Simulation summary

| crystal | theory | remark | reaction energy (each species adsorbed separately) [eV] |
|---|---|---|---|
| splitting of chemisorbed CH₃C(CH₂)NCHCHN into adsorbed CH₂C(CH₂)NCHCHN and a hydrogen adatom on Al-terminated NiAl(100) | rev-vdW-DF2 | not checked against measurements | -0.49 |